DFT results

We ran r²SCAN on chalcopyrite FeAgSe₂ (I4̄2d, #122) and found that its magnetic moment is 0.00 μB/atom.
We ran HISS on B2 CoHf (Pm-3m) (remark: not the ground state) and found that its magnetic moment is 0.49 μB/atom.